r2SCAN+rVV10 run on ThTe₄ in P2₁/m finished: net magnetic moment = 0.00 μB/atom
r²SCAN run on nickel(II) iodate (Ni(IO₃)₂) in P3 finished: formation energy = -0.50 eV/atom; vs measured: Ni(IO3)2 (phase not stated): formation enthalpy -124.5 kcal/mol (298 K)
r²SCAN run on W3Ge in P4/mmm finished: shear modulus = 159 GPa, Young's modulus = 397 GPa
r²SCAN run on CuZr₅Ge₃ in P6₃/mcm finished: density = 7.29 g/cm³, cohesive energy = 5.62 eV/atom, states at Fermi level = 0.666 per eV per atom
r²SCAN run on Pd₃Rb₂S₄ in Fmmm finished: net magnetic moment = 0.00 μB/atom
r²SCAN run on Sn₆Cu₃Ir₈Zr₇Sc₃Li₄Sb₄ in P2 finished: shear modulus = 68 GPa, Young's modulus = 174 GPa
r²SCAN run on InTa₄B₄ in Cmcm finished: density = 12.74 g/cm³, energy above competing phases = 86 meV/atom, cohesive energy = 7.25 eV/atom, states at Fermi level = 0.29 per eV per atom
r²SCAN run on Au₂V₄C₃ in P3̄m1, (0001) surface finished: surface energy = 0.93 J/m2
r²SCAN run on cobalt digermanide (CoGe₂) in Cmce finished: net magnetic moment = 0.00 μB/atom
r2SCAN+rVV10 run on Zn₃LaBa in Cmcm finished: net magnetic moment = 0.00 μB/atom
the study of a defect (r2SCAN, against HSE06's band edges) run on GaZn₂CuTe₄ in I4̄, H at an interstitial site finished: defect's formation energy in mid-gap, under the growth that favours it = 2.00 eV
RPBE run on Sn₂Zr₆ScN₆ in R3̄m, (0001) surface, slab: large finished: adsorption energy of O by RPBE = 1.22 eV